Calculated properties

Formula; System; Method; Remark; Result
bare Co(0001); dicarbonyl(methylcyclopentadienyl)(nitrosyl)molybdenum adsorbed, 0.84 nm² cell; transition-state theory on optB88-vdW//r2SCAN+rVV10; not checked against measurements; "Arrhenius E_des for intact molecular desorption at 250 °C 2.95 eV; base-10 logarithm of the rate constant for desorption of the intact molecule in s⁻¹ at 150 °C -14.7; base-10 logarithm of the rate constant for desorption of the intact molecule in s⁻¹ at 250 °C -8.0; base-10 logarithm of the rate constant for desorption of the intact molecule in s⁻¹ at 350 °C -3.4; base-10 logarithm of the rate constant for desorption of the intact molecule in s⁻¹ at 450 °C -0.2"
bare Cu(111); 1-hexyne adsorbed, 0.88 nm² cell; transition-state theory on r2SCAN+rVV10; -; "Arrhenius E_des for intact molecular desorption at 250 °C 2.00 eV; log10(A_des / s⁻¹) for molecular desorption at 250 °C 18.9; base-10 logarithm of the rate constant for desorption of the intact molecule in s⁻¹ at 150 °C -4.9; base-10 logarithm of the rate constant for desorption of the intact molecule in s⁻¹ at 250 °C -0.3; base-10 logarithm of the rate constant for desorption of the intact molecule in s⁻¹ at 350 °C 2.8; base-10 logarithm of the rate constant for desorption of the intact molecule in s⁻¹ at 450 °C 5.0"
amorphous SiO2 surface with an OH density of 4.1 nm⁻²; "(cyclopentadienyl)tris(dimethylamido)hafnium adsorbed on a full inhibitor layer of bis(dimethylamino)dimethylsilane (bound by SiMe2(NMe2)2 + H* → SiC4H12N* + C2H7N; 2.1 per nm²), slab cell with a surface area of 1.45 nm²"; transition-state theory on ωB97M-V//r2SCAN+rVV10; "not checked against measurements; one patch of a glass that a learned potential made; the slab has a lower form; with estimated vibrations"; "Arrhenius E_des for intact molecular desorption at 250 °C 0.82 eV; base-10 logarithm of the rate constant for desorption of the intact molecule in s⁻¹ at 150 °C 9.4; base-10 logarithm of the rate constant for desorption of the intact molecule in s⁻¹ at 250 °C 11.3; base-10 logarithm of the rate constant for desorption of the intact molecule in s⁻¹ at 350 °C 12.5"
amorphous HfO2 surface with an OH density of 6.7 nm⁻²; "tetrakis(ethylmethylamido)hafnium adsorbed on a full inhibitor layer of acetylacetone (enol) (bound by Hacac + OH* → C5H7O2* + H2O; 3.3 per nm²), less one molecule per cell,, slab cell with a surface area of 1.19 nm²"; transition-state theory on ωB97M-V//r2SCAN+rVV10; "not checked against measurements; crowded by its periodic images; one patch of a glass that a learned potential made; with estimated vibrations"; "Arrhenius E_des for intact molecular desorption at 250 °C 1.02 eV; base-10 logarithm of the rate constant for desorption of the intact molecule in s⁻¹ at 150 °C 8.3; base-10 logarithm of the rate constant for desorption of the intact molecule in s⁻¹ at 250 °C 10.7; base-10 logarithm of the rate constant for desorption of the intact molecule in s⁻¹ at 350 °C 12.2"
amorphous Al2O3 with 7.2 OH per nm²; "trimethylgallium adsorbed on a full inhibitor layer of aniline (bound by aniline + OH* → C6H6N* + H2O; 4.5 per nm²), less one molecule per cell,, 1.11 nm² cell"; transition-state theory on r2SCAN+rVV10; "not checked against measurements; one patch of a glass that a learned potential made; the slab has a lower form; with estimated vibrations"; "Arrhenius E_des for intact molecular desorption at 250 °C 0.83 eV; log10(A_des / s⁻¹) for molecular desorption at 250 °C 16.1; base-10 logarithm of the rate constant for desorption of the intact molecule in s⁻¹ at 150 °C 6.2; base-10 logarithm of the rate constant for desorption of the intact molecule in s⁻¹ at 250 °C 8.1; base-10 logarithm of the rate constant for desorption of the intact molecule in s⁻¹ at 350 °C 9.4"
bare Mo(110); "bis(ethylbenzene)molybdenum adsorbed on a full inhibitor layer of acetic acid (bound by AcOH → C2H3O* + O* + ½ H2; 3.9 per nm²), less one molecule per cell,, 1.54 nm² cell"; transition-state theory on rev-vdW-DF2//r2SCAN+rVV10; "not checked against measurements; the adsorbed precursor is ionized, so this holds only at about one per cell; with estimated vibrations"; "Arrhenius E_des for intact molecular desorption at 250 °C 1.38 eV; base-10 logarithm of the rate constant for desorption of the intact molecule in s⁻¹ at 150 °C 2.0; base-10 logarithm of the rate constant for desorption of the intact molecule in s⁻¹ at 250 °C 5.2; base-10 logarithm of the rate constant for desorption of the intact molecule in s⁻¹ at 350 °C 7.3"
clean ruthenium (0001) surface; "tetrakis(dimethylamido)hafnium adsorbed on a full inhibitor layer of butylphosphonic acid (bound by BuPO3H2 → PC4H10O3* + ½ H2; 5.7 per nm²), slab cell with a surface area of 1.57 nm²"; transition-state theory on optB88-vdW//r2SCAN+rVV10; "not checked against measurements; the reference layer relaxed to a lower form; with estimated vibrations"; "Arrhenius E_des for intact molecular desorption at 250 °C 0.85 eV; base-10 logarithm of the rate constant for desorption of the intact molecule in s⁻¹ at 150 °C 9.0; base-10 logarithm of the rate constant for desorption of the intact molecule in s⁻¹ at 250 °C 10.9; base-10 logarithm of the rate constant for desorption of the intact molecule in s⁻¹ at 350 °C 12.2"
clean tungsten (110) surface; "HfI4 adsorbed on a full inhibitor layer of butylphosphonic acid (bound by BuPO3H2 → PC4H10O3* + ½ H2; 5.4 per nm²), less one molecule per cell,, slab cell with a surface area of 1.48 nm²"; transition-state theory on r2SCAN+rVV10; "not checked against measurements; the reference layer relaxed to a lower form; with estimated vibrations"; "Arrhenius E_des for intact molecular desorption at 250 °C 0.51 eV; log10(A_des / s⁻¹) for molecular desorption at 250 °C 17.8; base-10 logarithm of the rate constant for desorption of the intact molecule in s⁻¹ at 150 °C 11.7; base-10 logarithm of the rate constant for desorption of the intact molecule in s⁻¹ at 250 °C 12.9"
clean C54-TiSi2(001); "HfCl4 adsorbed on a full inhibitor layer of pyridine (bound by pyridine → C5H4N* + H*; 3.8 per nm²), slab cell with a surface area of 1.57 nm²"; transition-state theory on optB88-vdW//r2SCAN+rVV10; "not checked against measurements; the slab has a lower form; with estimated vibrations"; "Arrhenius E_des for intact molecular desorption at 250 °C 0.62 eV; base-10 logarithm of the rate constant for desorption of the intact molecule in s⁻¹ at 150 °C 10.2; base-10 logarithm of the rate constant for desorption of the intact molecule in s⁻¹ at 250 °C 11.6; base-10 logarithm of the rate constant for desorption of the intact molecule in s⁻¹ at 350 °C 12.6"
amorphous Si3N4 with surface densities of 4.3 NH2 and 4.3 NH per nm²; "(cyclopentadienyl)tris(dimethylamido)hafnium adsorbed on a full inhibitor layer of 1,2,4-triazole (bound by triazole + NH2* → C2H2N3* + NH3; 3.4 per nm²), less one molecule per cell,, slab cell with a surface area of 1.16 nm²"; transition-state theory on r2SCAN+rVV10; "not checked against measurements; one patch of a glass that a learned potential made; the slab has a lower form; with estimated vibrations"; "Arrhenius E_des for intact molecular desorption at 250 °C 1.04 eV; log10(A_des / s⁻¹) for molecular desorption at 250 °C 19.1; base-10 logarithm of the rate constant for desorption of the intact molecule in s⁻¹ at 150 °C 6.7; base-10 logarithm of the rate constant for desorption of the intact molecule in s⁻¹ at 250 °C 9.1; base-10 logarithm of the rate constant for desorption of the intact molecule in s⁻¹ at 350 °C 10.7"
amorphous TiO2 with 4.1 OH per nm²; "MoCl5 adsorbed on a full inhibitor layer of acetylacetone (enol) (bound by Hacac + OH* → C5H7O2* + H2O; 2.0 per nm²), 1.46 nm² cell"; transition-state theory on r2SCAN+rVV10; "not checked against measurements; one patch of a glass that a learned potential made; with estimated vibrations"; "Arrhenius E_des for intact molecular desorption at 400 °C 0.74 eV; log10(A_des / s⁻¹) for molecular desorption at 400 °C 16.5; base-10 logarithm of the rate constant for desorption of the intact molecule in s⁻¹ at 250 °C 9.4; base-10 logarithm of the rate constant for desorption of the intact molecule in s⁻¹ at 400 °C 11.0; base-10 logarithm of the rate constant for desorption of the intact molecule in s⁻¹ at 550 °C 12.0"
amorphous WO3 with 4.1 × 10¹⁴ OH/cm² (model of W native oxide); "tricarbonyl(trimethylenemethane)ruthenium adsorbed on a full inhibitor layer of acetic acid (bound by AcOH + OH* → C2H3O2* + H2O; 3.4 per nm²), slab cell with a surface area of 1.46 nm²"; transition-state theory on HSE06-D3(BJ)//r2SCAN+rVV10; "not checked against measurements; one patch of a glass that a learned potential made; with estimated vibrations"; "Arrhenius E_des for intact molecular desorption at 250 °C 0.65 eV; base-10 logarithm of the rate constant for desorption of the intact molecule in s⁻¹ at 150 °C 9.8; base-10 logarithm of the rate constant for desorption of the intact molecule in s⁻¹ at 250 °C 11.3; base-10 logarithm of the rate constant for desorption of the intact molecule in s⁻¹ at 350 °C 12.3"
clean TiN(100); "Mo(C6H6)2 adsorbed on a full inhibitor layer of bis(dimethylamino)dimethylsilane (bound by SiMe2(NMe2)2 → SiC4H12N* + C2H6N*; 1.1 per nm²), less one molecule per cell,, slab cell with a surface area of 1.78 nm²"; transition-state theory on rev-vdW-DF2//r2SCAN+rVV10; "not checked against measurements; a structure isn't fully relaxed; its electronic state is in doubt; with estimated vibrations"; "Arrhenius E_des for intact molecular desorption at 250 °C 0.68 eV; base-10 logarithm of the rate constant for desorption of the intact molecule in s⁻¹ at 150 °C 8.3; base-10 logarithm of the rate constant for desorption of the intact molecule in s⁻¹ at 250 °C 9.9; base-10 logarithm of the rate constant for desorption of the intact molecule in s⁻¹ at 350 °C 10.9"